BiMgO(BO3) [Pnma] was studied in r²SCAN+rVV10, where its ΔHf equals -2.26 eV per atom.